When Ba1 Ga1 K1 Te5 (I4, no. 79) is calculated with r²SCAN+rVV10, the density is 5.52 g/cm³, the energy above competing phases is 25 meV/atom and the cohesive energy is 3.27 eV/atom.